First-principles data

compound & space group & case & method & remark & isotropic component of the aluminum-27 hyperfine interaction [MHz] & axial part b of the aluminum-27 hyperfine interaction (A∥ = A$_{iso}$ + 2b) [MHz] \\
\hline
wurtzite AlN & P63mc & Ga on Al's site next to a vacancy of Al, charge -1, spin 1, about C1 symmetry, nucleus: Al with 4 N at 1.86 to 1.89 Å, 3.8 Å from the atom with the most spin, mean of 2 alike & DD-PBE0 on HSE06 geometries & the isotropic part lacks core polarization & -14.1 & 0.64 \\
corundum (aluminium oxide) & - & Mg-Mg pair (MgAl–MgAl), charge 0, spin 1, about Ci symmetry, nucleus: Al with 6 O at 1.83 to 2.01 Å, 1.84 Å from the atom with the most spin, mean of 2 alike & r²SCAN on HSE06 geometries & the isotropic part lacks core polarization & -10.9 & 0.41 \\